Computed values

HSE12s predicts that the (11-20) face of CaYPd4Al2 [P-6m2, No. 187] (6.5 Å film) has a N(E) within ~0.2 eV of E_F of 0.457 states/eV per atom. DFT-r2SCAN predicts that CaPdAuAg [I-4m2, No. 119] has a N(E) within ~0.4 eV of E_F of 0.267 states/eV per atom.